DFT results

r2SCAN run on Rh3Pt (space group I4/mmm) finished: DOS near EF (about ±0.2 eV) = 1.430 states/eV per atom, mean Fermi speed = 4.386 10⁵ m/s, polarization-averaged intraband plasma energy = 8.911 eV, in-plane Drude plasma frequency = 9.077 eV, c-axis unscreened plasma energy = 8.568 eV, orientation-averaged ρλ product = 3.664 10⁻¹⁶ Ω m²
PBEsol run on Sc4AuZn3 (space group P4/mmm) finished: DOS near EF (about ±0.2 eV) = 0.731 states/eV per atom, GH = 49.64 GPa, E_VRH = 126.2 GPa, elastic constant C11 = 175.5 GPa, elastic constant C12 = 28.77 GPa, elastic constant C13 = 72.06 GPa
vdW-DF-C09 run on MnNi5 (space group Cmmm) finished: DOS near EF (about ±0.2 eV) = 1.213 states/eV per atom, spin polarization P close to the Fermi level = -27.88 %, maximum local spin moment = 3.032 μ_B
PBEsol run on TiAu2Al (space group P63/mmc) finished: DOS near EF (about ±0.2 eV) = 0.624 states/eV per atom, GH = 55.48 GPa, E_VRH = 148.5 GPa, elastic constant C11 = 232.8 GPa, elastic constant C12 = 126.1 GPa, elastic constant C13 = 98.91 GPa
optB88-vdW run on ordered RhCd0.5Zn1.5 (space group Cmmm) finished: DOS near EF (about ±0.2 eV) = 0.318 states/eV per atom
LDA run on MgHfZnGa (space group Pmmm), biaxially strained by +0.75% in the (010) plane finished: DOS near EF (about ±0.2 eV) = 0.346 states/eV per atom, mean Fermi speed = 6.160 10⁵ m/s
r2SCAN+SOC run on ScTiAg (space group P4/nmm) finished: DOS near EF (about ±0.2 eV) = 0.988 states/eV per atom
r2SCAN run on L12 VRh3, +2.4% axial strain along [001] at fixed cross-section finished: DOS near EF (about ±0.2 eV) = 0.579 states/eV per atom, mean Fermi speed = 4.940 10⁵ m/s, strain energy = 10.20 meV/atom, σ_uniaxial (tensile > 0) = 9.939 GPa